| crystal | symmetry | theory | remark | result |
|---|---|---|---|---|
| Sr2ThTe4 | Cmmm | DFT (r2SCAN) | - | heat of formation -1.76 eV/atom |
| RbCu2VS4 | Ama2 | r²SCAN+rVV10 | - | static k value 8.0 |
| K2SiH2F4 | Imm2 | DD-RSH-CAM | - | calculated band gap 10.54 eV |
| CsAgO | I4/mmm | DFT (r2SCAN) | without LO-TO splitting | ω_max(Γ) 495 cm⁻¹ |